{"compound": "Cs2UI6", "space_group": "P-3m1", "system": "(10-10) surface, 14.3 Å film", "method": "DFT-PBEsol", "E_vac − E_CBM [eV]": 3.88}
{"compound": "Rb4SSe", "space_group": "R-3m", "system": "(11-20) surface, 8.3 Å film", "method": "PBEsol+D3", "E_vac − E_CBM [eV]": 2.02}
{"compound": "FeAsO4 (iron(III) arsenate)", "space_group": "No. 31", "system": "(100) facet, 11.6 Å thick", "method": "DFT (r2SCAN)", "remark": "not the ground state", "E_vac − E_CBM [eV]": 6.56}
{"compound": "GaAlS3", "system": "neutral V(S) (next to 2 Al and 1 Ga) in a sheet, 20 atoms per supercell", "method": "DFT (r2SCAN)", "remark": "doubtful", "E_vac − E_CBM [eV]": 4.00}
{"compound": "K2Ag2GeS4", "space_group": "Fddd", "system": "(001) surface, 5.2 Å film", "method": "DFT (r2SCAN)", "E_vac − E_CBM [eV]": 2.25}
{"compound": "RbHS (rubidium hydrogen sulfide)", "space_group": "No. 160", "system": "(11-20) facet, 7.7 Å thick", "method": "DFT-PBEsol", "E_vac − E_CBM [eV]": 1.69}
{"compound": "KZnSb", "space_group": "P-6m2", "system": "(11-20) surface, 4.5 Å film", "method": "DFT (LDA)", "E_vac − E_CBM [eV]": 2.72}
{"compound": "Pb5S2SeTe2", "space_group": "Imm2", "system": "(010) surface, 6.2 Å film", "method": "DFT (r2SCAN)", "E_vac − E_CBM [eV]": 2.93}
{"compound": "(010) Ge2STe surface", "space_group": "No. 11", "system": "10.0 Å thick", "method": "DFT (LDA)", "E_vac − E_CBM [eV]": 4.29}
{"compound": "SnPtS2Se2", "space_group": "No. 8", "system": "two-dimensional structure, 2-layer-thick film", "method": "r²SCAN+D3(BJ)", "remark": "doubtful", "E_vac − E_CBM [eV]": 4.66}
{"compound": "Na3Ba3AsSb2", "system": "film with its surfaces parallel to the (10-10) planes, slab thickness of about 7 Å, indexed in the ordered cell, Ba atoms nearest the surface replaced with Sr", "method": "mBEEF", "E_vac − E_CBM [eV]": 3.03}
{"compound": "(11-20) MgCuP surface", "space_group": "No. 186", "system": "7.9 Å thick", "method": "r²SCAN+rVV10", "E_vac − E_CBM [eV]": 2.98}
{"compound": "(001) MgV4S8 surface", "space_group": "No. 216", "system": "14.6 Å thick", "method": "HLE16", "E_vac − E_CBM [eV]": 7.40}
{"compound": "(010) Ag2SiTe3 surface", "space_group": "No. 14", "system": "10.9 Å thick", "method": "DFT-PBEsol", "E_vac − E_CBM [eV]": 4.13}
{"compound": "Sn2PtSe6", "space_group": "No. 162", "system": "two-dimensional structure, 2-layer-thick film", "method": "vdW-DF2", "E_vac − E_CBM [eV]": 4.99}
{"compound": "BaCdBiF", "system": "film with its surfaces parallel to the (100) planes, slab thickness of about 9 Å, indexed in the ordered cell, Bi atoms nearest the surface replaced with Sb", "method": "DFT-PBEsol", "E_vac − E_CBM [eV]": 2.34}
{"compound": "(110) MgBeSe2 surface", "space_group": "No. 122", "system": "8.0 Å thick", "method": "DFT (LDA)", "E_vac − E_CBM [eV]": 3.32}
{"compound": "(010) CdZnSeTe surface", "space_group": "No. 9", "system": "4.3 Å thick", "method": "DFT (r2SCAN)", "E_vac − E_CBM [eV]": 3.26}
{"compound": "(100) Rb4IrO4 surface", "space_group": "No. 87", "system": "12.2 Å thick", "method": "HISS", "remark": "not the ground state", "E_vac − E_CBM [eV]": 0.94}
{"compound": "Sr2AuN", "space_group": "R-3m", "system": "(11-20) surface, 3.8 Å film", "method": "rev-vdW-DF2", "E_vac − E_CBM [eV]": 2.18}
{"compound": "(11-20) MgZnS2 surface", "space_group": "No. 156", "system": "5.8 Å thick", "method": "PBEsol+D3", "E_vac − E_CBM [eV]": 3.28}
{"compound": "VSe2H", "system": "neutral Vac(Se) in a sheet, 48 atoms per supercell", "method": "TASK", "E_vac − E_CBM [eV]": 4.63}
{"compound": "(001) PbTe2 surface", "space_group": "No. 205", "system": "7.6 Å thick", "method": "DFT-PBEsol", "E_vac − E_CBM [eV]": 3.59}
{"compound": "(010) B4PAs2Sb surface", "space_group": "No. 8", "system": "3.4 Å thick", "method": "HISS+SOC", "E_vac − E_CBM [eV]": 3.88}
{"compound": "In2SeS", "space_group": "No. 44", "system": "two-dimensional structure, 2-layer-thick film", "method": "r²SCAN+rVV10", "E_vac − E_CBM [eV]": 4.47}
{"compound": "GeSi3", "space_group": "I-42d", "system": "(110) surface, 7.8 Å film, hydrogen-capped", "method": "DFT (LDA)", "E_vac − E_CBM [eV]": 3.65}
{"compound": "(100) LiSbS surface", "space_group": "No. 11", "system": "8.8 Å thick", "method": "hybrid DFT (HSE06)", "E_vac − E_CBM [eV]": 3.85}
{"compound": "(001) scheelite-type RbO4I surface", "system": "6.5 Å thick", "method": "DFT (r2SCAN)", "E_vac − E_CBM [eV]": 4.47}
{"compound": "(11-20) RbNiInCl6 surface", "space_group": "No. 149", "system": "9.5 Å thick", "method": "hybrid DFT (HSE06)", "E_vac − E_CBM [eV]": 3.92}
{"compound": "Ge6SnTe8", "space_group": "No. 148", "system": "two-dimensional structure, 2-layer-thick film", "method": "hybrid DFT (HSE06)", "E_vac − E_CBM [eV]": 4.88}
{"compound": "HgZn4Te5", "space_group": "Imm2", "system": "(100) surface, 8.7 Å film", "method": "hybrid DFT (HSE06)", "E_vac − E_CBM [eV]": 3.39}
{"compound": "(010) Mg3SSe2 surface", "space_group": "No. 9", "system": "12.4 Å thick", "method": "hybrid DFT (HSE06)", "E_vac − E_CBM [eV]": 2.97}